Computed values

Within B2GP-PLYP-D3(BJ)//ωB97X-D3(BJ), the gas-phase dissociation GaMe2(NHtBu) → GaMe(NHtBu) + CH3 (remark: not checked against measurements) is found to have a BDE at 0 K of 3.19 eV.

the gas-phase dissociation CFBr3 → CFBr2 + Br was studied in r2SCAN-D4//ωB97X-D3(BJ) (remark: not checked against measurements), where its BDE at 0 K equals 2.38 eV.

Within r2SCAN-D4//ωB97X-D3(BJ), the gas-phase dissociation ZnMe(NHtBu) → ZnMe + NHtBu (remark: not checked against measurements) is found to have a BDE at 0 K of 3.18 eV.

Within r2SCAN-D4//ωB97X-D3(BJ), the gas-phase dissociation Ta(NtBu)F2 → Ta(NtBu)F + F (remark: not checked against measurements) is found to have a BDE at 0 K of 6.75 eV.

Within r2SCAN-D4//ωB97X-D3(BJ), the gas-phase dissociation As(SiH3)3 → As(SiH3)2 + SiH3 (remark: not checked against measurements) is found to have a BDE at 0 K of 2.71 eV.

Within ωB97M-V//ωB97X-D3(BJ), the gas-phase dissociation HfMeCl2 → HfCl2 + CH3 (remark: not checked against measurements) is found to have a BDE at 0 K of 3.03 eV.

the unimolecular decomposition of PFCl₂(g) to PFCl(g) and Cl(g) was studied in ωB97M-V//ωB97X-D3(BJ) (remark: not checked against measurements), where its BDE at 0 K equals 3.53 eV.

Within PBE0-D3(BJ)//ωB97X-D3(BJ), the gas-phase dissociation Sc(SH)3 → Sc(SH)2 + SH (remark: not checked against measurements) is found to have a BDE at 0 K of 3.91 eV.

the unimolecular decomposition of SbH₃(g) to SbH₂(g) and H(g) was studied in r2SCAN-D4//ωB97X-D3(BJ) (remark: not checked against measurements), where its BDE at 0 K equals 2.73 eV.

the gas-phase dissociation Mo(acac)2 → Mo(acac) + acac (acac: acetylacetonato) was studied in PBE0-D3(BJ)//ωB97X-D3(BJ) (remark: not checked against measurements; a ground state's spin is unsure), where its BDE at 0 K equals 5.46 eV.

Within PBE0-D3(BJ)//ωB97X-D3(BJ), the unimolecular decomposition of InCl₂Br(g) to InCl₂(g) and Br(g) (remark: not checked against measurements) is found to have a BDE at 0 K of 3.13 eV.

Within PBE0-D3(BJ)//ωB97X-D3(BJ), the gas-phase dissociation Hf(CH2tBu)Cl3 → Hf(CH2tBu)Cl2 + Cl (remark: not checked against measurements) is found to have a BDE at 0 K of 5.34 eV.